First-principles data

Ag substituting for Ni at the Σ3 (112)[1-10] symmetric tilt grain boundary in CsCl-type NiAl, one solute atom per 0.80 nm² by r2SCAN (remark: not checked against measurements) -> segregation energy from a substitutional site in bulk NiAl (negative if bound) (most stable site) -0.35 eV